First-principles data

Compound	Space group	Theory	Magnetic moment per atom [Bohr magnetons per atom]
Gd5Po2O10Cl3	C2/m	DFT-r2SCAN	0.00
Sn4Ti5	P6_3/mcm	DFT-r2SCAN	0.09
Mn5MgBr12	C2/m	r²SCAN+U+rVV10	0.28
AgPt12Mn3	P4/mmm	DFT-r2SCAN	0.00
Al7Mo4Ce4C3	P-1	DFT-r2SCAN	0.14
AlRb3F7	P4/mbm	DFT-r2SCAN	0.09
CaRh2Cu4	I4/mmm	DFT-r2SCAN	0.16
nickelous nitrate (Ni(NO3)2)	Pmn2_1	r²SCAN+U	0.00
Zn9Ti2Sc	R-3m	DFT-r2SCAN	0.24
AlEu	Pmmn	DFT-r2SCAN	3.66
Ba3YAl2O8	P2/c	DFT-r2SCAN	0.07
Mg6ScCa	P4/mmm	DFT-r2SCAN	0.00